DFT results

compound	symmetry	case	theory	remark	result
strontium calcium zinc phosphide (SrCaZn$_{4}$P$_{4}$)	C2/m	(0 1 0)-oriented surface, d$_{slab}$ = 8.0 Å	DFT (PBEsol)	-	calculated direct band gap 1.278 eV
SnGeSi$_{4}$	Imm2	neutral vacant Si site (next to 2 Si and 2 Sn), pure-element reservoirs, 30-atom supercell	r2SCAN meta-GGA	doubtful: it includes the strain energy of another functional's geometry	energy of formation 2.01 eV